First-principles data

PuZrSb (I4/mmm) by r2SCAN+rVV10 → crystallographic density Dx 9.68 g cm⁻³, decomposition energy (negative if stable) 44 meV/atom, cohesive energy Ec 4.90 eV/atom, N(EF) 0.93 per eV per atom
TaS2 (P63mc) by rev-vdW-DF2 → crystallographic density Dx 6.97 g cm⁻³, decomposition energy (negative if stable) 25 meV/atom, N(EF) 0.51 per eV per atom; vs experimental value: TaS2 (phase not stated): density 6.86 g/cm³
BeMoO4 (P3_121) by r2SCAN → crystallographic density Dx 3.27 g cm⁻³, decomposition energy (negative if stable) 4 meV/atom, cohesive energy Ec 5.83 eV/atom
PdTlBi2 (P4/nmm) by r2SCAN → crystallographic density Dx 10.22 g cm⁻³, cohesive energy Ec 2.72 eV/atom, N(EF) 0.418 per eV per atom